DFT results

Crystal, Symmetry, Case, Functional, Result
Dy2O2(CO3), "Cmcm, orthorhombic", -, "r2SCAN (on a learned potential's structures, which DFT didn't relax again where its forces were small, with any size correction from that potential's own relaxations)", migration barrier for interstitial Cu along the easiest path 1.05 eV
Th5GeSb4, "I4/m, tetragonal", -, r2SCAN+rVV10, density 9.14 g/cm³; energy above competing phases 9 meV/atom; cohesive energy 5.76 eV/atom; states at Fermi level 0.65 per eV per atom
NbBO4, I-4, (100) surface, DFT-r2SCAN, ionization potential 8.71 eV
NiFe2Se4, "C2/m, monoclinic", -, DFT-r2SCAN, formation energy -0.31 eV per atom
BiGaO3, "Pnma, orthorhombic", -, "r2SCAN+U+rVV10, without spin-orbit coupling, over all directions", mean electron effective mass 0.83 electron masses
Ta11VN12, "R32, rhombohedral", -, DFT-r2SCAN, density 14.41 g/cm³; energy above competing phases 30 meV/atom; cohesive energy 7.56 eV/atom; states at Fermi level 0.03 per eV per atom
(01-1) Zn8Ta15MoN32 surface, "P1, triclinic", -, DFT-r2SCAN, surface energy 1.87 J/m²
(111) fluorite-type AuGa2 surface, -, -, DFT-r2SCAN, surface energy 0.75 J/m²
vanadium monoarsenide (VAs), "P63/mmc, hexagonal", (110) surface plane, r2SCAN+rVV10, work function 5.08 eV
HfTa5C6, "C2/m, monoclinic", Mn as a dilute alloying solute, DFT-r2SCAN, heat of solution of Mn 0.65 eV; heat of solution of Mn at saturation 0.77 eV; change of volume by one atom of Mn -2.8 Å³
Rh2Cu, "P-3m1, trigonal", -, DFT-r2SCAN, density 11.37 g/cm³; energy above competing phases 31 meV/atom; cohesive energy 4.89 eV/atom; states at Fermi level 1.04 per eV per atom
Ni2Te4I, C2, -, DFT-HSE06, calculated band gap 0.00 eV
Hg2CdTe2Se, "Imm2, orthorhombic", -, r2SCAN+rVV10, shear modulus 13 GPa; Young's modulus 36 GPa
Cu2ZnSnS4, Pmn21, -, a search for surface states (r2SCAN), calculated reach of empty surface states into the gap 0.00 eV; calculated reach of filled surface states into the gap 0.01 eV; calculated part of the gap that surface states fill 0.01 eV
AlGeTe, "R-3m, rhombohedral", -, r2SCANh, calculated least direct gap 1.38 eV; calculated band gap with spin-orbit coupling 1.32 eV; density 4.35 g/cm³; energy above competing phases -38 meV/atom
K3YSi2O7, P63/mcm, neutral O vacancy, DFT-r2SCAN, change of the net moment by a vacancy 0.00 μB
InAlO3, "P63/mmc, hexagonal", -, DFT-HSE06, calculated band gap 4.11 eV
Co2Ni5, "C2/c, monoclinic", -, DFT-r2SCAN, energy of the cheapest swap of two unlike atoms -0.02 eV
Li3HoP2, "P-3m1, trigonal", -, DFT-r2SCAN, formation energy -1.16 eV per atom
Ti2In2N, "R-3m, rhombohedral", interstitial oxygen, DFT-r2SCAN, binding energy of one added O atom 2.97 eV; volume that one added O atom takes up 5.6 Å³; change of the cell's net moment with one O atom added 0.00 μB
SrCo2Ga3, "Cmcm, orthorhombic", -, DFT-r2SCAN, calculated band gap 0.00 eV
Zr26MoO54, "Fm-3m, cubic", -, DFT-r2SCAN, density 6.24 g/cm³; energy above competing phases 63 meV/atom; cohesive energy 7.39 eV/atom
SnV4O12, "P2/c, monoclinic", "ion: Cu, by: interstitial, directions: 1", "HSE06 (on a learned potential's structures, which DFT didn't relax again where its forces were small, with any size correction from that potential's own relaxations, and in HSE06's lattice)", "migration barrier for interstitial Cu along the easiest path, by HSE06 0.993 eV"
trigonal rubidium hexafluorogermanate, -, -, TASK, calculated excess of the least direct gap over the band gap in TASK 0.00 eV